Compound & System & Method & Remark & Result \\
\hline
(001)-oriented monoclinic HfO2 on amorphous SiO2 & interstitial H (charge +1; 1.5 Å into the amorphous SiO2 from the interface; nearest its centre are H at 0.0 Å, O at 1.0 Å and O at 2.1 Å) in a stack & PBEsol on HSE06 geometries & atoms' shifts narrowly missed their lab check; one small model of the interface & defect-induced initial-state O 1s core-level shift for one atom 3.2 Å from the defect center 0.33 eV; defect-induced O 1s BE shift without final-state effects (mean of 2 atoms 3.3 Å from the defect center) 0.38 eV; defect-induced initial-state Si 2p core-level shift for one atom 3.3 Å from the defect center 0.30 eV; defect-induced initial-state O 1s core-level shift for one atom 3.4 Å from the defect center 0.22 eV; defect-induced initial-state Si 2p core-level shift for one atom 3.5 Å from the defect center 0.28 eV; defect-induced O 1s BE shift without final-state effects (mean of 3 atoms 3.6 Å from the defect center) 0.30 eV \\
amorphous Ga-Zn oxide (Ga:Zn = 1:5) & O vacancy (charge +1; the missing O was bonded to 4 Zn; nearest metals Zn at 1.8 Å, Zn at 2.3 Å, Zn at 2.5 Å, Zn at 2.7 Å and Zn at 3.1 Å) & HSE06 & not checked against measurements; a learned potential made the glass; it may ionize in a larger cell & relative energy referenced to the average of the two adjacent charge states (if positive, not stable at any Fermi level) 0.80 eV \\
α-Ge & substitutional gold dopant (Au_Ge), total magnetization (μB): 0 for q = -1, 1 for q = -2 & HISS & the spin is unsure; such values missed their lab check & vertical PL energy, conduction band electron captured by the defect at q = -1 0.21 eV; vertical absorption energy for exciting an electron from the defect at charge -2 to the conduction band 0.41 eV; vertical emission energy for recombination of a valence band hole with the defect in charge state -2 0.65 eV; vertical optical transition energy for hole ionization at q = -1 0.86 eV \\
CH3NH2/Cu(111) adsorption system & - & r2SCAN+rVV10//rev-vdW-DF2 & the same calculation in rev-vdW-DF2 missed its lab check & binding energy to the surface (negative if bound) -1.00 eV; energy of formation from CH4(g), NH3(g) and H2(g) 0.14 eV \\
gaseous VMe2 & name: dimethylvanadium & CCSD(T)//ωB97X-D3(BJ) & not checked against measurements & adiabatic ionisation potential (AIP) for forming the rearranged cation 6.64 eV; EA (vertical) 0.48 eV; AEA 0.63 eV; first VDE of the corresponding monoanion 0.80 eV \\
bare Au(111) & ordered monolayer of the thiol C11H24S (R-SH → RS* + ½ H2, R = undecyl), 5.49 molecules per nm², 2 per cell & optB88-vdW on rev-vdW-DF2 geometries & not checked against measurements; noisy by about 0.05 eV; without the herringbone reconstruction & bare-substrate work function 5.49 eV \\
4H-SiC(0001) surface with each topmost Si atom terminated by one F atom & etch step (*C)3SiF + H(g) → (*C)2SiHF + *C• (H• breaking the Si-C back bond, from the Si side), 0.98 nm² surface cell & transition-state theory on HSE06-D3(BJ)//r2SCAN+rVV10 & this method missed its lab check on barriers; a higher saddle may lie on the way; a lower path may exist; on the hexagonally stacked one of this polytype's two terraces; semilocal DFT tends to lower or remove radicals' barriers & log10 of the elementary-step rate per free surface site in s⁻¹ from the gas at p = 1 Torr and T = 25 °C -15.4; log10 of the elementary-step rate per free surface site in s⁻¹ from the gas at p = 1 Torr and T = 250 °C -6.7; log10 of the elementary-step rate per free surface site in s⁻¹ from the gas at p = 1 Torr and T = 600 °C -2.1 \\
InGaZnO4 (amorphous, low density, 5.53 g/cm³) & 24 In atoms, quenched, defect-free, sample ID 2 & r2SCAN & not checked against measurements; a learned potential made the glass & mean In 1s core-level binding-energy shift in the initial-state approximation for the 12 sites bonded to 5 O, with respect to the mean of all In sites 0.08 eV; mean In 1s core-level binding-energy shift in the initial-state approximation for the 12 sites bonded to 6 O, with respect to the mean of all In sites -0.08 eV \\